First-principles data

adsorbate-free Pt (111) facet, surface Pt atom (bonded to 9 Pt, and to Cl and Ti of the adsorbate; 0.1 Å above the adsorbate-free surface's top heavy atom; one of 2 alike) beside the adsorbed product of the step TiCl4 → TiCl3* + Cl*, adsorbed at a surface density of 0.94 × 10¹⁴ per cm² by PBEsol ΔSCF on r²SCAN+rVV10 geometries (remark: its lab check passed, but had no case like this; the program warned about the relaxation's electronic state; the product may have lower forms) → core-level Pt 4f7/2 binding energy (from the Fermi level, calibrated to one measured line) 70.85 eV, core-level Pt 4f7/2 binding-energy shift (relative to the substrate's own line) -0.21 eV